Computed values

the orthorhombic LiCaN (201) surface (space group Pnma, orthorhombic) was studied in r2SCAN, where its surface energy γ equals 0.89 J m⁻². The (21-31) surface of Y3RuO6 (space group R-3) was studied in r2SCAN (remark: may be polar), where its surface energy γ equals 1.29 J m⁻². Within r2SCAN, MnPt7 (space group Fm-3m) is found to have a B0 of 249 GPa. rhombohedral Li2WTcO6 (space group R3, rhombohedral) was studied in r²SCAN+U, where its theoretical smallest direct gap equals 1.40 eV.